Simulation summary

We ran r²SCAN+D3(BJ) on C26H10N4 (P-1) (at 8 GPa) and found that its lowest zone-center optical phonon frequency (negative if imaginary) is 62.73 cm-1.